Simulation summary

Ca4Zn2N2BiSb (P4/mmm, no. 123), [001], [110] shear strain component = +1.5%
functional: HSE06
density of states within about 0.2 eV of the Fermi level: 0.066 states/eV per atom

nickel diselenide (C2/m, no. 12), biaxially strained by +2.4% in the (001) plane
functional: PBEsol
density of states within about 0.2 eV of the Fermi level: 0.547 states/eV per atom
energy relative to the unstrained cell: 9.924 meV/atom
mean in-plane stress, positive in tension: 3.743 GPa

Pd-Ni-Sn compound PdNi3Sn3 (Cm, no. 8)
functional: PBEsol
density of states within about 0.2 eV of the Fermi level: 0.548 states/eV per atom

Ru-Ni compound Ru3Ni (I4/mmm, no. 139), at p = 2 GPa
functional: rMS-RPBEl
density of states within about 0.2 eV of the Fermi level: 1.297 states/eV per atom
mean Fermi velocity: 3.378 10⁵ m/s

manganese cobalt indium nitride (MnCo2InN) (P4/mmm, no. 123), uniaxial strain ε = +0.8% along [001]
functional: r2SCAN
density of states within about 0.2 eV of the Fermi level: 0.461 states/eV per atom
spin polarisation near the Fermi level: -53.73 %
largest spin moment on one atom: 3.348 μB

thulium nickel germanide (TmNiGe) (P6_3/mmc, no. 194), using the TmAuGe cell parameters
functional: HISS
density of states within about 0.2 eV of the Fermi level: 0.459 states/eV per atom
spin polarisation near the Fermi level: -1.65 %
largest spin moment on one atom: 1.996 μB

lanthanum hexaboride (Pm-3m, no. 221)
functional: rSCAN
density of states within about 0.2 eV of the Fermi level: 0.117 states/eV per atom

Ag-Cd-Ga compound Ag6CdGa (P4/mmm, no. 123), using the Ag6ZnGa cell parameters
functional: LDA (VWN)
density of states within about 0.2 eV of the Fermi level: 0.311 states/eV per atom

SnIrSSe3 (Pm, no. 6)
functional: rev-vdW-DF2
density of states within about 0.2 eV of the Fermi level: 0.452 states/eV per atom

Zr3S2Se2Te2 (P-3m1, no. 164), biaxially strained by +2% in the (0001) plane
functional: LDA
density of states within about 0.2 eV of the Fermi level: 0.175 states/eV per atom

CrPt5 (Cmmm)
functional: r2SCAN
density of states within about 0.2 eV of the Fermi level: 1.224 states/eV per atom
spin polarisation near the Fermi level: 38.23 %
largest spin moment on one atom: 3.060 μB

iron gallium nitride (Fe3GaN) (Cmcm, no. 63), +1.5% equibiaxial strain in (001), other strain components zero
functional: HSE06
density of states within about 0.2 eV of the Fermi level: 0.219 states/eV per atom
spin polarisation near the Fermi level: -14.22 %
largest spin moment on one atom: 3.274 μB

Ga2Se3 (R-3)
functional: PBEsol
density of states within about 0.2 eV of the Fermi level: 0.146 states/eV per atom

InAl2N2Sb (P3m1)
functional: AM05
density of states within about 0.2 eV of the Fermi level: 0.224 states/eV per atom

A15 Cr3Rh (Pm-3n, no. 223), [110], [001] shear strain component = +3%
functional: HISS
density of states within about 0.2 eV of the Fermi level: 0.703 states/eV per atom

zirconium cadmium nitride (Zr2CdN) (Cmcm, no. 63)
functional: HSE06
density of states within about 0.2 eV of the Fermi level: 0.359 states/eV per atom

Sc-Nb-Fe compound ScNb4Fe5 (P4/mmm, no. 123), uniaxial strain ε = +1.2% along [100]
functional: PBEsol
density of states within about 0.2 eV of the Fermi level: 0.829 states/eV per atom
spin polarisation near the Fermi level: 62.76 %
largest spin moment on one atom: 1.169 μB
energy relative to the unstrained cell: 1.020 meV/atom
uniaxial stress, positive in tension: 2.354 GPa

Ta-W compound TaW7 (P4/mmm, no. 123), biaxially strained by +2% in the (100) plane
functional: r2SCAN
density of states within about 0.2 eV of the Fermi level: 0.353 states/eV per atom
energy relative to the unstrained cell: 20.27 meV/atom
mean in-plane stress, positive in tension: 9.496 GPa

yttrium iron cobalt carbide (YFe2CoC) (P4/mmm, no. 123)
functional: rVV10
density of states within about 0.2 eV of the Fermi level: 0.939 states/eV per atom
spin polarisation near the Fermi level: -65.39 %

HfZrIr2Co2Cd2 (P-4m2, no. 115)
functional: r2SCAN
density of states within about 0.2 eV of the Fermi level: 0.319 states/eV per atom
shear modulus (Hill average): 70.32 GPa
Young's modulus (Hill average): 187.4 GPa
elastic constant C11: 298.6 GPa
elastic constant C12: 100.5 GPa
elastic constant C13: 158.2 GPa

lead mercury sulfide (PbHg4S5) (I4/mmm, no. 139), at p = 1 GPa
functional: r2SCAN
density of states within about 0.2 eV of the Fermi level: 0.242 states/eV per atom

Mn4Fe2GeSi (P-4m2, no. 115), biaxially strained by -3.6% in the (001) plane
functional: WC
remark: doubtful
density of states within about 0.2 eV of the Fermi level: 0.496 states/eV per atom
spin polarisation near the Fermi level: 59.63 %
largest spin moment on one atom: 2.404 μB

MgAg3 (Pmmn)
functional: WC
density of states within about 0.2 eV of the Fermi level: 0.272 states/eV per atom

Cd4S3Te (C2/m, no. 12)
functional: BLYP
density of states within about 0.2 eV of the Fermi level: 0.125 states/eV per atom

Co2Ni2GeSi (P4mm, no. 99), using the Pt2Ni2GeSi cell parameters
functional: HSE06
density of states within about 0.2 eV of the Fermi level: 0.355 states/eV per atom
spin polarisation near the Fermi level: -5.11 %
largest spin moment on one atom: 2.078 μB

Mg4NiSTe4 (I-4, no. 82)
functional: rVV10+SOC
density of states within about 0.2 eV of the Fermi level: 0.533 states/eV per atom
largest spin moment on one atom: 1.056 μB
largest orbital moment on one atom, in size: 0.065 μB

Mn-Ni-Bi compound Mn6NiBi2 (P-62m, no. 189)
functional: PBEsol
density of states within about 0.2 eV of the Fermi level: 0.603 states/eV per atom
largest spin moment on one atom: 3.283 μB

hexagonal Mn3Ge
functional: LDA+SOC
density of states within about 0.2 eV of the Fermi level: 1.485 states/eV per atom
largest spin moment on one atom: 1.896 μB
largest orbital moment on one atom, in size: 0.027 μB
experiment: ordered moment = 2.4 μB (D0_19, for Mn, 77 K, composition Mn3.4Ge)

Ir-Co compound Ir3Co (I4/mmm, no. 139), uniaxial strain ε = -2% along [001]
functional: HSE06
density of states within about 0.2 eV of the Fermi level: 0.521 states/eV per atom
spin polarisation near the Fermi level: -20.92 %
largest spin moment on one atom: 2.260 μB

InSbO2 (R-3m, no. 166)
functional: r2SCAN+D3(BJ)
density of states within about 0.2 eV of the Fermi level: 0.141 states/eV per atom

tungsten vanadium selenide (WVSe4) (Cmm2, no. 35), using the WMoSe4 cell parameters
functional: rev-vdW-DF2
density of states within about 0.2 eV of the Fermi level: 0.618 states/eV per atom

copper silicide (Cu4Si) (I4/m, no. 87)
functional: r2SCAN
density of states within about 0.2 eV of the Fermi level: 0.245 states/eV per atom